Computed values

| crystal | space group | system | theory | remark | net spin moment of the cell [μB] | largest spin moment on one atom [μB] |
|---|---|---|---|---|---|---|
| Hf2ZrSe6 | P-3m1 | P substituting for Se (site 2 of 3), 4.17% P | LDA | doubtful | 0.007 | 0.001 |